β-Si3N4(0001) with surface group densities of 6.0 nm⁻² for NH2 and 6.0 nm⁻² for NH, etch step (*N)2(*NH)ZrF + HCl(g) → (*N)2ZrClF···*NH2 (HCl adding across the Zr-N back bond (to *NH); Zr in place of the reacting Si atom; the site also has a dative bond to *NH), supercell cross-section 1.50 nm² by HSE06-D3(BJ)//r2SCAN+rVV10 (remark: not checked against measurements) => product energy minus the sum of the isolated reactant energies -1.54 eV
AlSb (110) surface, otherwise clean, reaction C2H5* + H* → C2H6(g) (recombinative desorption) at two bonded surface atoms (Al-C2H5 and Sb-H), periodic surface cell, 1.61 nm² by RPBE//r2SCAN+rVV10 (remark: not checked against measurements) => reaction energy including product desorption -0.66 eV, reaction energy ΔE before by-product desorption, products adsorbed -0.49 eV, desorption energy E_des (gaseous product) -0.17 eV
OH-covered a-SiO2 with 4.1 OH sites per nm², reaction (O)2ZrCl2* + H2O → (O)2ZrCl(OH)* + HCl (co-reactant's ligand exchange; following O-H* + ZrCl4 → O-ZrCl3* + HCl and then O-H* + O-ZrCl3* → (O)2ZrCl2* + HCl; the grafted Zr is bonded to two O and one OH of the surface), slab area 1.45 nm² per cell by rev-vdW-DF2//r2SCAN+rVV10 (remark: not checked against measurements; one patch of a glass that a learned potential made) => E_rxn (non-interacting reactants to non-interacting products) 0.37 eV, reaction energy from separated reactants to separated products at the most favorable site found 0.24 eV, energy of the adsorbed products relative to the separated reactants, prior to desorption -0.15 eV, desorption energy of the gaseous byproduct 0.52 eV
iodine loss from adsorbed SiI4 (SiI4* → SiI3* + I*) on the Mo/Si-terminated (110) slab of tetragonal MoSi2 by rev-vdW-DF2 (remark: not checked against measurements) => surface reaction energy ΔE, each adsorbate in its own cell -0.84 eV
reaction Al(N(CH3)2)3* → Al(N(CH3)2)2* + N(CH3)2* on Al/Cu-terminated θ-CuAl2(101) by r2SCAN+rVV10//rev-vdW-DF2 (remark: this method puts whole depositions too far uphill) => surface reaction energy ΔE, each adsorbate in its own cell -0.18 eV
amorphous ZnSnO3, reaction Zn-O + H2O → Zn-OH + H-O of one molecule with one Zn-O bond, mean over 3 typical bonds by r2SCAN+rVV10 (remark: this method missed its lab check on reaction energies; a learned potential made the glass; the search is unsure in glasses with a metal; the search may have missed a lower form; at some sites the energy may include a settling of the glass) => net reaction energy E_rxn (reference: molecule in vacuum and empty glass matrix, negative values favorable) 0.91 eV
Al(CH2CHCH2)Cl* → AlCl* + CH2CHCH2* on Al-terminated Ni2Al3(10-11) by optB88-vdW//rev-vdW-DF2 (remark: this method puts whole depositions too far uphill) => surface reaction energy ΔE, each adsorbate in its own cell -0.39 eV
reaction Co(tmeda)* → Co(CH3N(CH3)CH2CHN(CH3)CH3)* + H* on Co/Si-terminated CoSi2(110), tmeda: tetramethylethylenediamine by RPBE//rev-vdW-DF2 (remark: this method puts whole depositions too far uphill) => surface reaction energy ΔE, each adsorbate in its own cell -0.16 eV
elementary step Mo(NH3)(PF3)* → Mo(PF3)* + NH3* on the Mo/N termination of β-Mo2N(001) by optB88-vdW//rev-vdW-DF2 (remark: this method puts whole depositions too far uphill; the program warned about an electronic state) => surface reaction energy ΔE, each adsorbate in its own cell -0.34 eV
the reaction H2* → 2 H* on Mo(321) precovered with 2.4 (Cp) per nm², 1.67 nm² cell by RPBE//rev-vdW-DF2 (remark: not checked against measurements; the layer has a lower arrangement that the search missed) => surface reaction energy ΔE, each adsorbate in its own cell -0.86 eV
CCCHCO* dissociation to CCHCC* + O* at the (100) surface of iridium by r2SCAN+rVV10//rev-vdW-DF2 (remark: not checked against measurements) => surface reaction energy ΔE, each adsorbate in its own cell 0.16 eV
the reaction Hf(NH3)CpCl* → HfCpCl* + NH3* on Hf/N-terminated HfN(100) by optB88-vdW//rev-vdW-DF2 (remark: this method puts whole depositions too far uphill) => surface reaction energy ΔE, each adsorbate in its own cell -0.66 eV
GaN(0001) with a mixed termination of 75% Ga–OH and 25% Ga–H2O, etch step *Ga + *OH + HBr(g) → *Ga-Br + H2O(g) (HBr turning OH into H2O), 1.05 nm^2 surface supercell by HSE06-D3(BJ)//r2SCAN+rVV10 (remark: not checked against measurements; the polar slab has an unscreened field; the surface is metastable, as it has a lower form) => reaction energy from the separated reactants to the separated products, at the best site found -0.85 eV
clean InN(11-20), reaction SiH4(g) → SiH3* + H* (dissociative adsorption; SiH3 goes to the N atom and H to the In atom) at two bonded surface atoms (bare In and bare N), 1.40 nm² cell by r2SCAN+rVV10 (remark: not checked against measurements) => reaction energy with the separated reactants as the zero of energy, to the product -2.16 eV
cleavage of CH3O* into CH3* + O* on a D0₂₃ ZrAl3(110) slab terminated by Al by RPBE//rev-vdW-DF2 (remark: not checked against measurements) => surface reaction energy ΔE, each adsorbate in its own cell -0.88 eV
the reaction cyclo[CCH2CH2CHCCHCH2CH]* → cyclo[CCHCH2CHCCHCH2CH]* + H* on Pt(111) by optB88-vdW//rev-vdW-DF2 (remark: not checked against measurements) => surface reaction energy ΔE, each adsorbate in its own cell 0.05 eV